Sn2GeSi5 (Imm2)
functional: DFT (PBEsol)
E_form: 0.13 eV/atom

orthorhombic MnFe2B4 (#71)
functional: r2SCAN+rVV10
remark: doubtful
E_form: -0.29 eV/atom

monoclinic Zr2Ti2Si3 (#12)
functional: r2SCAN meta-GGA
E_form: -0.63 eV/atom

hexagonal FeRh3 (#194)
functional: HSE06 hybrid DFT
remark: not the ground state; doubtful: it includes the strain energy of another functional's geometry
E_form: -0.24 eV/atom

CuNb (Pm-3m)
functional: DFT (PBEsol)
E_form: 0.20 eV/atom

tetragonal Pt2SeO (#123)
functional: MACE-MPA-0 (machine-learned potential)
E_form: 0.37 eV/atom

tetragonal RuCo8 (#139)
functional: DFT (PBEsol)
E_form: 0.11 eV/atom

Nb6AgAu3 (Amm2)
functional: PET-OMat-S (machine-learned potential)
E_form: -0.09 eV/atom

rhombohedral Bi2LaAlO6 (#146)
functional: r2SCAN+rVV10
remark: doubtful: it includes the strain energy of another functional's geometry
E_form: -2.36 eV/atom

monoclinic Pt2PdNi4 (#12), ferromagnetic configuration
functional: WC
remark: doubtful: it includes the strain energy of another functional's geometry
E_form: -0.01 eV/atom

LiSc2NbO6 (R3)
functional: r2SCAN meta-GGA
E_form: -3.33 eV/atom

monoclinic Pd2NiSn4 (#12)
functional: r2SCAN meta-GGA
E_form: -0.30 eV/atom